rev-vdW-DF2 gives Sc(N(CH3)2)3 adsorbed on Al/Sc-terminated Al3Sc(111) precovered with 3.4 CH3CH(CH2)CH3 per nm² (2.03 nm² cell) a Sc–N bond length in the adsorbate of 2.02 Å and a C–N bond length in the adsorbate of 1.45 Å.